First-principles data

Crystal	Symmetry	Theory	Shear modulus μ [GPa]	Young's modulus [GPa]
ZrNbFe4	F-43m	r2SCAN	88	220
L21 Ni2ZrAl	-	r2SCAN	36	100
Heusler Cu2ZrAl	-	PBEsol	54	144
LiInS2	Pna21, no. 33	r2SCAN	18	46
ordered ZnTe0.75Se0.25	P-43m, no. 215	r2SCAN+rVV10	26	68
GaGe2Sb	I-42d, no. 122	r2SCAN+rVV10	40	98
tetragonal ZrOS	-	r2SCAN+rVV10	96	246
FeSi-type MnSi	-	r2SCAN	106	268